Simulation summary

- bare Pd(111), surface Pd atom (bonded to 9 Pd, and to O of the adsorbate; 0.1 Å above the adsorbate-free surface's top heavy atom) beside intact adsorbed HCOOH, coverage 0.95 per nm²: RPBE ΔSCF on r²SCAN+rVV10 geometries Pd 3d5/2 binding energy (referenced to the Fermi level, calibrated to one measured line) 335.02 eV, Pd 3d5/2 core-level shift with respect to the substrate line -0.06 eV